| Crystal | Symmetry | System | Method | Remark | Effective vibrational energy ħΩ of the charge 0 state along the 0/-1 configuration coordinate [meV] | Huang–Rhys factor in charge state -1, starting from the geometry of charge state 0 | Effective vibrational energy ħΩ of the charge -1 state along the 0/-1 configuration coordinate [meV] | Emission linewidth at 0 K for electron capture by the 0 charge state [eV] |
|---|---|---|---|---|---|---|---|---|
| beta-silicon nitride | P63/m, hexagonal | magnesium substituting for silicon neighboring hafnium substituting for silicon, total magnetic moment 0 μB for q = 0 and 1 μB for q = -1 | DFT-HSE06 | one vibration describes it poorly; such values missed their lab check | 86 | 100 | 32 | 0.61 |